At the DFT (r2SCAN) level, La2Pt5Ga3 [Ibam] shows a states at Fermi level with spin-orbit coupling of 0.52 per eV per atom.
According to DFT (r2SCAN), Hf2 Ni3 Ti1 [Pmmn] has a states at the Fermi level per eV per atom of its element (Hf 5d) of 0.73, a states at the Fermi level per eV per atom of its element (Ti 3d) of 0.81 and a states at the Fermi level per eV per atom of its element (Ni 3d) of 0.32.
According to DFT (r2SCAN), Ag1 Cs1 H3 Na1 [P21/m] has a formation energy of -0.12 eV/atom.
According to r2SCAN+U+rVV10, MnIn2Br6Cl2 [C2/m] has a Curie Weiss temperature of -2.3 K.
At the DFT (r2SCAN) level, Ga3 Pd1 Sc2 [Fmmm] shows a formation energy of -0.77 eV/atom.
According to DFT (r2SCAN), SrCdGe [Pnma] has a permittivity at 633 nm (ε1) of 13 and a permittivity at 633 nm (ε2) of 23.
According to DFT (r2SCAN), Nb1 Pd2 Pt5 [I4/mmm] has a shear modulus of 75.4 GPa, a Young's modulus of 204 GPa, a Poisson ratio of 0.36, a density of 17.3 g/cm³, a hydrostatic bulk modulus of 237 GPa and a universal anisotropy index of 0.88.
According to r2SCAN+rVV10, C15H18F2O4 [P21] has a distance to the next valence band of 0.00 eV.